Calculated properties

Formula; Space group; Functional; Maximum atom-resolved spin moment [μ_B]
Zr2CrFe3; Amm2; PBE; 1.870